Simulation summary

aqueous cleavage of the Ti-N bond of Ti(OH)3-NHTi(OH)3 (a cluster model of the oxidised surface of a nitride of Ti) by two HF, 3 more waters included explicitly, 1 mol dm⁻³ etchant with its components already associated, metal first takes up the new ligand; ωB97M-V/SMD//B3LYP-D4 (remark: this method missed its lab check; includes the metal's uptake of water; the metal may hold too few waters; forms with a further bridge, which can be much lower, were left out); electronic energy of the product complex relative to the isolated reactants: -256.3 kJ mol⁻¹
near-interface O vacancy in the nitrided SiO2/4H-SiC system on the polar (0001) and (000-1) faces, 5.6 Å into the amorphous SiO2 from interface 1, the Si face, (0001), of 4H-SiC against nitrided SiO2, total charge 0, reaction: Si-Si + HF → Si-F + H-Si; r²SCAN+rVV10 (remark: one path at one site in one model; may include a change elsewhere in the stack; the climb out of an intermediate well exceeds this barrier; more than one step, with one saddle converged; not checked against measurements); ΔE‡ (forward): 1.44 eV
the reaction Ta(CH3)3Cl2* + Si* → Ta(CH3)3Cl* + SiCl* on Si-terminated TaSi2(10-12) precovered with 11.8 Si per nm², 1.53 nm² cell; harmonic transition-state theory on rev-vdW-DF2 (remark: this method missed its lab check on clean surfaces' barriers; the surface itself rearranges; the saddle has no imaginary mode on a rigid slab; the barrier may be too low, as DFT didn't follow the whole path; DFT didn't follow the whole path; may be too fast, as any rise to the separated fragments isn't counted); base-10 logarithm of the per-site forward rate constant in s⁻¹ at 200 °C and unit coverages: 0.8; base-10 logarithm of the per-site forward rate constant in s⁻¹ at 300 °C and unit coverages: 2.7; base-10 logarithm of the per-site forward rate constant in s⁻¹ at 400 °C and unit coverages: 4.1
monoclinic HfO2 [P21/c], interstitial H next to interstitial O, net spin 1 μB at charge -2 and 0 μB at charge -3, in a metastable form at charge -3; DD-r²SCAN (remark: one charge is never the lowest (negative U); the pair isn't bound at some charges); total mass-weighted distortion ΔQ (-2/-3): 9.95 amu^½ Å; ΔR_max between charge states -2 and -3: 1.01 Å